Calculated properties

compound & symmetry & method & E_surf [J/m^2] \\
\hline
Mn6Fe7 (101) surface & P-1, #2 & r2SCAN & 2.1 \\
AcAs (100) surface & Fm-3m, #225 & r2SCAN & 0.6 \\